Formula, Symmetry, System, Functional, Remark, Result
NiBaO3, P63mc, -3% uniaxial strain along [11-20], mBEEF, -, "energy relative to the unstrained cell 5.799 meV/atom; uniaxial stress, positive in tension -4.179 GPa"
YIn3Sb2Te6, Cm, -, HSE06, -, mean electron effective mass 0.21 electron masses
ZnInAlSeS3, P1, -, DD-RSH-CAM, -, calculated band gap 3.53 eV
Ga5P2As2Sb, Imm2, -, PET-OMAD-S (machine-learned potential), -, elastic Debye temperature 318.7 K
LiSr2AuO4, P4/mmm, -, mBJ, -, calculated band gap 2.59 eV
Sn2Rh3IrTi2, C222, -, HSE06, -, calculated band gap 0.00 eV
LuYSbTe, C2/m, -, PBEsol, -, density of states within about 0.4 eV of the Fermi level 0.394 states/eV per atom; shear modulus (Hill average) 36.85 GPa; Young's modulus (Hill average) 93.49 GPa; highest zone-centre vibration of the computed cell 180.9 cm⁻¹; energy of mixing from Y2SbTe and Lu2SbTe in the R-3m structure -0.822 meV/atom; Poisson's ratio (Hill average) 0.269
LuVO4, P2/c, -, PBEsol, -, static dielectric constant 19.8
GaBP2, P-4m2, +1.2% biaxial strain in the (110) plane, PBEsol, -, "energy relative to the unstrained cell 2.976 meV/atom; mean in-plane stress, positive in tension 2.573 GPa"
TaKP2, I-42d, -, vdW-DF2, -, formation energy -0.54 eV per atom
Ni2Co2Cr, C2/m, -, HSE06, doubtful: the cell isn't fully relaxed, density of states within about 0.4 eV of the Fermi level 0.336 states/eV per atom; spin polarisation near the Fermi level -11.25 %; largest spin moment on one atom 3.415 μB
Sc4PSe3, Pm-3m, -, WC, doubtful, density of states within about 0.2 eV of the Fermi level 0.473 states/eV per atom
Tl2GeSeTe, P21/m, -, vdW-DF-cx, -, mean electron effective mass 0.20 electron masses
NbLuO4, C2/m, -, HSE06+BSE, doubtful, binding energy of the lowest direct exciton 0.805 eV; energy of the lowest bright exciton 4.484 eV; refractive index at 589 nm with excitons 2.118
MnRb2GeS4, I-42m, on the lattice of Rb2MnSnS4, r2SCAN+rVV10, -, net magnetic moment 0.00 μB per atom
SnAgPdZr, F-43m, -, RPA@r2SCAN, -, formation energy -0.46 eV per atom